r²SCAN run on MgCdZnO3 (P61) finished: calculated least direct gap = 1.71 eV
HSE run on alpha-BeCl2 (Ibam) finished: calculated least direct gap = 8.17 eV
HSE run on NiWN2 (P63/mmc) finished: calculated least direct gap = 0.25 eV
r²SCAN run on Ba3ZrO5 (C2) finished: calculated least direct gap = 4.09 eV
r2SCAN+rVV10 run on YPSe3 (P-1) finished: calculated least direct gap = 1.45 eV
HSE run on TlAgS2 (I-4m2) finished: calculated least direct gap = 0.12 eV, calculated band gap with spin-orbit coupling = 0.09 eV; vs experiment: TlAgS2 (phase not stated): band gap 1.1 eV
HSE run on Al3CrO6 (R-3) finished: calculated least direct gap = 5.67 eV, density = 4.34 g/cm³, energy above competing phases = 8 meV/atom
r2SCAN+rVV10 run on SnGe2O5 (P21/c) finished: calculated least direct gap = 1.64 eV